We ran DFT (r2SCAN) on triclinic Sm2Zn(SO4)2(TeO3)2 (space group P-1, No. 2) and found that its electrons per atom (filled shells, Te 5p) is 1.9, its band centre from the valence band top (filled shells, Te 5p) is -3.82 eV, its electrons per atom (filled shells, S 3p) is 1.2, its band centre from the valence band top (filled shells, S 3p) is -6.52 eV, its electrons per atom (filled shells, O 2p) is 4.9 and its band centre from the valence band top (filled shells, O 2p) is -2.78 eV. When C8H15B9O2Ru (space group P21) is calculated with r²SCAN+rVV10, the field gradient Vzz (Ru) is -8.75 ×10²¹ V/m², the field gradient's asymmetry (Ru) is 0.68, the quadrupole coupling size (Ru) is 97.4 MHz and the highest NQR line (Ru) is 27.2 MHz. When hexagonal Zr2CrB6 (zirconium chromium boride) (space group P6/mmm, No. 191) is calculated with DFT (r2SCAN), the permittivity at 633 nm (ε1) is 5.8 and the permittivity at 633 nm (ε2) is 16. When C12H12Br2CuN2 (space group C2/c) is calculated with r²SCAN+rVV10, the energy of formation is -0.10 eV/atom. When monoclinic Ca2Rh2Bi intermetallic (space group C2/c, No. 15) is calculated with DFT (r2SCAN), the states at the Fermi level is 0.31 per eV per atom. When tetragonal Zr2Cu2SnSiAs2 (space group P-4m2, No. 115) is calculated with DFT (r2SCAN), the volume is 17.3 Å³/atom. We ran DFT (r2SCAN) on orthorhombic BaAg6Au6 intermetallic (space group Immm, No. 71) and found that its states at Fermi level with spin-orbit coupling is 0.25 per eV per atom. When tetragonal Sr2Pt4AlSi3 (strontium platinum aluminum silicide) (space group P-4m2, No. 115) is calculated with DFT (r2SCAN), the electrons per atom (filled shells, Pt 5d) is 9.1, the band centre from the Fermi level (filled shells, Pt 5d) is -4.03 eV, the electrons per atom (filled shells, Al 3p) is 2.2, the band centre from the Fermi level (filled shells, Al 3p) is -3.62 eV, the electrons per atom (filled shells, Si 3p) is 3.0 and the band centre from the Fermi level (filled shells, Si 3p) is -3.79 eV. When tetragonal Ta4CoSi (tantalum cobalt silicide) (space group I422, No. 97) is calculated with DFT (r2SCAN), the electrons per atom (filled shells, Ta 5d) is 4.1, the band centre from the Fermi level (filled shells, Ta 5d) is -2.16 eV, the electrons per atom (filled shells, Co 3d) is 7.8, the band centre from the Fermi level (filled shells, Co 3d) is -2.14 eV, the electrons per atom (filled shells, Si 3p) is 3.0 and the band centre from the Fermi level (filled shells, Si 3p) is -3.97 eV. When Sr2ErReO6 (space group Fm-3m) is calculated with DFT (r2SCAN), the colour CIELAB (L*) is 39, the colour CIELAB (a*) is -1, the colour CIELAB (b*) is -6 and the colour CIELAB (C*) is 7. We ran DFT (r2SCAN) on orthorhombic FeIr5Al6 intermetallic (space group Cmmm, No. 65) and found that its interband ε2 (0.5 eV) is 21, its interband ε2 (0.75 eV) is 13, its interband ε2 (1 eV) is 10, its interband ε2 (1.25 eV) is 14, its interband ε2 (1.5 eV) is 16 and its interband ε2 (2 eV) is 14. When triclinic C10H15N5O2 (space group P-1, No. 2) is calculated with r²SCAN with spin–orbit coupling, the valence spin splitting is 0.00 meV, the valence spin splitting coefficient α is 0.00 eV Å, the conduction spin splitting is 0.00 meV and the conduction spin splitting coefficient α is 0.00 eV Å. When tetragonal CrMnCo2 intermetallic (space group P4/mmm, No. 123) is calculated with DFT (r2SCAN), the colour CIELAB (L*) is 78, the colour CIELAB (a*) is -3, the colour CIELAB (b*) is -4 and the colour CIELAB (C*) is 5. We ran DFT (r2SCAN) on tetragonal Ta3Pt5 intermetallic (space group P4/mmm, No. 123) and found that its reflectance (450 nm) is 49 %, its reflectance (550 nm) is 48 %, its reflectance (633 nm) is 45 % and its reflectance (650 nm) is 44 %. When LaIrPtGa2 (space group P4/nmm) is calculated with DFT (r2SCAN), the states at the Fermi level is 0.47 per eV per atom. We ran DFT (r2SCAN) on Ba3InTi2O9 (space group P-3m1) and found that its magnetisation is 0.057 T and its spin polarisation at Fermi level is -98 %. We ran DFT (r2SCAN) on monoclinic Sc4N2Se3 (space group C2/m, No. 12) and found that its electron mass (along b) is 0.49 m_e, its electron mass (at 15° from a) is 1.5 m_e and its electron mass (at 15° from the normal to the ab plane) is 5.5 m_e. When RbYCuSe3 (space group P21/m) is calculated with r²SCAN+rVV10, the plasma frequency is 1.66 eV, the rms Fermi velocity is 2.28 ×10⁵ m/s, the resistivity times mean free path is 43.1 ×10⁻¹⁶ Ω m², the lowest plasma frequency is 0.71 eV, the highest plasma frequency is 2.39 eV and the resistivity times mean free path along best axis is 21.7 ×10⁻¹⁶ Ω m². We ran DFT (r2SCAN) on orthorhombic SrCa3GeSi3 (space group Pmm2, No. 25) and found that its volume is 25.0 Å³/atom. We ran DFT (r2SCAN) on orthorhombic LiMnH3 (lithium manganese hydride) (space group Pmmn, No. 59) and found that its energy of formation is -0.22 eV/atom. When triclinic C13H7Cl3O3 (space group P-1, No. 2) is calculated with r²SCAN+rVV10, the nearest neighbours (C–H) is 1.08 Å, the nearest neighbours (C–O) is 1.21 Å, the nearest neighbours (C–C) is 1.37 Å and the nearest neighbours (C–Cl) is 1.76 Å. When orthorhombic NbIBrCl2 (space group Immm, No. 71) is calculated with r²SCAN+rVV10, the energy above hull is 3 meV/atom, the cohesive energy is 3.70 eV/atom, the density is 4.30 g/cm³ and the formation energy with spin-orbit coupling is -1.228 eV/atom. We ran DFT (r2SCAN) on rhombohedral Pd2PtAg intermetallic (space group R-3m, No. 166) and found that its mean spins with what they induce (Pd) is 0.22 μB and its mean spins with what they induce (Pt) is 0.27 μB. When monoclinic PbFeP2O7 (space group P21/c, No. 14) is calculated with r²SCAN+U shifted to the HSE06 gap, the refractive index at long wavelengths is 1.80, the electronic permittivity is 3.25, the refractive index at 589 nm is 1.83, the birefringence at long wavelengths is 0.013, the birefringence at 589 nm is 0.015 and the Abbe number is 42.